| formula | system | method | remark | log10(P in mol/m/s/Pa) for the given cell, dilute-gas regime, 25 °C | log10(P in mol/m/s/Pa) for the given cell, dilute-gas regime, 200 °C | log10(P in mol/m/s/Pa) for the given cell, dilute-gas regime, 400 °C | log10(P in mol/m/s/Pa) for the given cell, dilute-gas regime, 900 °C |
|---|---|---|---|---|---|---|---|
| ordinary-density a-SiO2 constructed with a bond-switching algorithm | one N2 molecule, single-cell bottleneck in a ring containing 7 silicon and 7 oxygen atoms, center-to-nearest-atom distance 2.38 Å in the pristine glass, closest approach 2.55 Å between N and O | transition-state theory on r²SCAN+rVV10 | this method missed its lab check on average over such films; the glass is a bond-switching model; uncertain by an order of magnitude or more; this model of silica is too open, and so too permeable | -25.7 | -21.8 | -19.8 | -17.6 |